1. beta-TiCl₃: PBE+D3(BJ) mass density 2.743 g/cc, mean NN distance 2.401 Å, unit cell dimension a 6.180 Å, unit-cell parameter c 5.644 Å, average Ti-site bond length (6 nearest neighbors) 2.401 Å; vs measured: a = 6.27, c = 5.82 Å (β, X-ray diffraction); TiCl3 (hexagonal): density = 2.64 g/cm³ (298 K)
2. FeIrMn₂ (Fm-3m, no. 225): DFT-LDA density of states N(E) averaged over approximately EF ± 0.2 eV 1.038 states/eV per atom, ⟨vF⟩ 2.948 10⁵ m/s, spin polarization around the Fermi energy 69.22 %, largest single-site spin moment (m_max) 2.346 μB
3. CoNiGeSi (P2₁, no. 4): PET-OMAD-S (machine-learned potential) mean atomic volume 11.5 Å³ per atom
4. Ge3Si (P-6m2), +1% uniaxial strain along [0001]: DFT (PBE) lowest zone-centre optic mode frequency (negative when imaginary) 50.58 cm-1